Calculated properties

| compound | space group | system | functional | remark | result |
|---|---|---|---|---|---|
| gaseous InH2F | - | name: fluorodihydridoindium | binary-encounter-Bethe (BEB) theory on G0W0 levels//ωB97X-D3(BJ) | this method missed its lab check | maximum total electron-impact ionization cross section 6.15 Å² |
| alpha-Al2O3 | R-3c, #167 | complex of a Hf-for-Al substitution and a Hf-for-Al substitution, charge -1, spin 1/2, about Ci symmetry, nucleus: Al with 6 O at 1.74 to 2.05 Å, 3.34 Å from the atom with the most spin, mean of 2 alike | HSE | the isotropic part lacks core polarization | ²⁷Al Fermi contact coupling A_iso 20.7 MHz; b(²⁷Al) = (A_∥ − A_iso)/2 1.14 MHz |
| F_i in a melt-quenched a-InGaZnO4 model, dT/dt = -270 K/ps during the quench | - | at a site where it rests at charge -1 as a fluoride ion, with F bonded to In at 2.09 Å, In at 2.26 Å, Fermi level at the conduction band minimum, against ½F2 | r²SCAN | a learned potential made the glass; not checked against measurements; one site in one model | formation energy of the defect in the -1 charge state -3.92 eV |
| polar o-Hf0.5Zr0.5O2 co-doped with cation-site Sc (3.12%) and anion-site H (1.56%) | - | stress-free, one quasi-random Zr16Hf15ScO63H cell, single domain, axis 1 the long one and 3 along the polarization as counted from fluorite | LDA | not checked against measurements | elastic constant C44 89 GPa; elastic constant C55 96 GPa; elastic constant C66 133 GPa |
| the reaction Ir(C2H4)2(acac)* → Ir(CH3C(O)CC(CH3)O)(C2H4)2* + H* on Ir(111) precovered with 5.0 C2H5 per nm² | - | 1.61 nm² cell, acac: acetylacetonate | harmonic transition-state theory on RPBE//rev-vdW-DF2 | the barrier may be far too high, as the top wasn't joined to the reactant; no saddle, as the path falls straight to the products; may be too fast, as any rise to the separated fragments isn't counted; the reactant is unbound in this method, so this means little | decadic logarithm of the forward rate coefficient in s⁻¹ at 200 °C -48.4; decadic logarithm of the forward rate coefficient in s⁻¹ at 300 °C -38.3; decadic logarithm of the forward rate coefficient in s⁻¹ at 400 °C -31.2 |
| (2×1) dimer reconstruction of silicon (100) bearing one chemisorbed hydrogen atom on each dimer atom | - | reaction Si-H* + B(OiPr)3 → Si-B(OiPr)2* + iPrOH (ligand exchange on a hydrogen-ended surface), 1.18 nm² cell | r2SCAN+rVV10 | its k-points omit Γ, so the gap may be too wide | vacuum-referenced highest occupied level of the unreacted slab -5.25 eV; slab ε_LUMO referenced to the vacuum level (before reaction) -3.56 eV; E_HOMO (slab, vs. vacuum, after reaction, any gas product removed) -4.70 eV |
| gaseous triplet CuH(acac)(NH2) | - | acac: acetylacetonate | ωB97X-D3(BJ) | a species has a lower, rearranged form; a species is a high-lying triplet, not what would really form | net dipole moment 3.62 D |
| otherwise clean GaSb(110) surface | - | reaction C2H5* + H* → C2H6(g) (recombinative desorption) at two top atoms that face each other across a trough (Ga-C2H5 and Sb-H), 1.58 nm² cell | rev-vdW-DF2//r2SCAN+rVV10 | r2SCAN+rVV10 missed its lab check on barriers | E_a 0.93 eV; ΔE‡_rev (adsorbed products) 1.91 eV |